compound & space group & theory & volume [Å³/atom] \\
\hline
ZnP4 & P4_12_12 & DFT (r2SCAN) & 18.3 \\